First-principles data

[r²SCAN+rVV10] α-cristobalite SiO2(101) surface with 4.9 single silanol groups per nm², band of the O-H stretch of OH bonded to Hf (the higher in wavenumber of 2 such; one mode per cell) at the reacting site after the step Hf-O-H* + SiH3(NiPr2) → Hf-O-SiH3* + HNiPr2 (earlier: HfCl4 binds at O-H and loses Cl as HCl, then H2O replaces the grafted group's Cl with OH, releasing HCl (three times)), computational cell 1.6 nm² in area (remark: the product may have lower forms): mean length of the stretching bonds = 0.959 Å, Cartesian force constant between the bond's two atoms (along the bond) = 51.2 eV/Å²